Q: What does PBEsol + non-self-consistent spin-orbit coupling on rescaled r2SCAN geometries give for a free-standing 4.71 nm thick (010) film of ZrSi$_{2}$ in No. 63 (31 atomic layers thick, terminated on each side by Si 2.14 Å above the next Zr plane before relaxation, current in the [001] direction at 300 K) (remark: not checked against measurements)?
A: The Sharvin conductance per unit width with E$_{F}$ shifted by -0.2 eV is 22.0 G₀/nm, the Sharvin conductance per unit width with E$_{F}$ shifted by -0.1 eV is 22.9 G₀/nm, the Sharvin conductance per unit width with E$_{F}$ shifted by +0.1 eV is 22.5 G₀/nm and the Sharvin conductance per unit width with E$_{F}$ shifted by +0.2 eV is 24.3 G₀/nm.